formula	space group	system	method	remark	mean electron effective mass [electron masses]	observed
InGa$_2$AlO$_6$	R3	-	WC	-	0.23	-
GeSiN$_2$O	P2$_1$	+3% isotropic strain within the (100) plane	GLLB-SC	-	0.42	-
silver antimony disulfide	R$\bar{3}$	-	DFT-PBE	doubtful: the gap is so narrow that the bands may be inverted	0.43	-
YIn$_2$N$_3$	Immm	-	DFT-PBEsol	doubtful: the gap is so narrow that the bands may be inverted	0.07	-
α-trisilicon tetranitride	-	-	DFT (LDA)	-	0.69	Si3N4 (amorphous): electron mass = 0.5 m_e (film, approximate value)
Li$_6$Cl$_5$I	Cmmm	-	DFT-PBEsol	-	0.43	-
Sn$_2$Ge$_2$SeTe$_3$	Cm	-	DFT-PBE	doubtful: the gap is so narrow that the bands may be inverted	0.20	-
NaFeSn$_2$O$_6$	C2/c	(001) in-plane biaxial strain of +1.6%, no out-of-plane cell relaxation	DFT-PBEsol	not the ground state	1.87	-
WMoS2Te2	-	sheet, +3% biaxial strain in its plane	DFT-r2SCAN	-	0.38	-
SnGeSiN4	Pm	-	DFT-PBE	-	0.27	-
Ba2PbTi3O9	P-3m1	-	vdW-DF-C09	-	0.60	-
Sr2TiSnO6	I4/m	-2.4% biaxial strain in the (001) plane	DFT-PBE	-	0.63	-